Within r2SCAN+rVV10, the polar Pca2₁ phase of HfO2 with 6.25 cat.% Er and compensating vacancies on 1.56% of O sites ((111) film at 0% biaxial strain, one quasi-random Hf30Er2O63 cell, uniform polarization reversal with oxygen crossing the cation planes, through Pbcm) (remark: 4f levels left out) is found to have a volume per cation site at the transition state of 32.91 Å^3 and a calculated E_gap (at the transition state) of 3.8 eV.
the polar Pca2₁ phase of ZrO2 with 6.25 cat.% La and compensating vacancies on 1.56% of O sites ((001) film at +2% biaxial strain, one quasi-random Zr30La2O63 cell, uniform polarization reversal with oxygen crossing the cation planes, through Pbcm) was studied in r2SCAN+rVV10, where its volume per cation site at the transition state equals 34.52 Å^3 and its calculated E_gap (at the transition state) equals 3.5 eV.
Within r2SCAN+rVV10, ZrO2 (Pca2₁) (clamped to the polar phase's (011) plane at -1% biaxial strain, in its own lowest orientation) is found to have a cell volume normalized per cation site of 33.52 Å^3 and a σin-plane, mean (+ tensile, − compressive) of -3.8 GPa.
the polar Pca2₁ phase of ZrO2 with 12.5 cat.% Y and compensating vacancies on 3.12% of O sites (clamped to the polar phase's (001) plane at +2% biaxial strain, in its own lowest orientation, one quasi-random Zr28Y4O62 cell) was studied in r2SCAN+rVV10, where its cell volume normalized per cation site equals 35.35 Å^3 and its σin-plane, mean (+ tensile, − compressive) equals 4.9 GPa.